(101)-oriented FrAlGe surface (P4/nmm), 7.9-Å-thick slab by DFT-r2SCAN -> mean density of states in a window of roughly ±0.2 eV centred on E_F 0.120 states/eV per atom
NiCuSn2 (Pmma) by r2SCAN+rVV10 -> mean density of states in a window of roughly ±0.4 eV centred on E_F 0.465 states/eV per atom